1. Sc2MgH6 (P-3m1): r²SCAN volume 8.9 Å³ per atom
2. K2CrBr4 (C2/m): r2SCAN+rVV10 largest atomic moment 3.55 μB, magnetisation 0.00 T, lead of parallel spins over the best other order -5 meV per magnetic atom
3. CaSiH6 (C2/c): GGA-PBE density 1.77 g/cm³, energy above competing phases 45 meV/atom, cohesive energy 2.68 eV/atom
4. ZrI2 (zirconium(II) iodide) (Pmn21): HSE computed least direct gap 0.75 eV [lab value: band gap = 0.1 eV (β (WTe2 type), approximate, electrical)]